DFT results

trigonal La₃Cu₂InO₉ (space group P-3c1), (11-21) slab by r2SCAN+U (remark: may be polar) => surface formation energy 1.24 J m⁻²
orthorhombic Y₂NbO₅ (space group Pnma) by DFT-r2SCAN => crystallographic density Dx 5.21 g/cm³, E_hull (compound itself excluded from the hull) 107 meV/atom, E_coh per atom 7.04 eV/atom
monoclinic Ge₅OSe₄ (space group C2) by r2SCAN+rVV10 => cell volume per atom 22.4 Å^3/atom
monoclinic TiBN₂ (space group C2) by DFT-r2SCAN => cell volume per atom 9.9 Å^3/atom
trigonal Ru₂CuSn (space group P3) by DFT-r2SCAN => crystallographic density Dx 10.80 g/cm³, E_hull (compound itself excluded from the hull) 92 meV/atom, E_coh per atom 4.91 eV/atom, total DOS at the Fermi energy 0.43 per eV per atom
tetragonal CrMn₂Pd (space group P4/mmm) by DFT-r2SCAN => crystallographic density Dx 7.66 g/cm³, E_hull (compound itself excluded from the hull) 7 meV/atom, E_coh per atom 3.78 eV/atom, total DOS at the Fermi energy 0.37 per eV per atom
tetragonal ScTa₃ (space group P4/nmm) by DFT-r2SCAN => maximum on-site magnetic moment 0.68 Bohr magnetons, spontaneous magnetization 0.01 T, unsigned degree of spin polarisation at EF 0.00 %, lowest energy among non-FM spin configurations, referenced to FM -8 meV per magnetic atom
orthorhombic PdCu₂Bi (space group Pmmn) by r2SCAN+rVV10 => calculated E_gap 0.00 eV
tetragonal Co₂IrO₄ (space group P-4m2) by r2SCAN+U => heat of formation -1.05 eV/atom
monoclinic Pb₂CrO₅ (space group C2/m), (110) slab, nonmagnetic calculation by r2SCAN+rVV10 => ionization potential 5.64 eV
La3Zn3Si2 (space group Cmcm) by DFT-r2SCAN => heat of formation -0.59 eV/atom
Ca2CuTaO6 (space group P21/c), (010) surface by DFT-r2SCAN => ionization potential 6.23 eV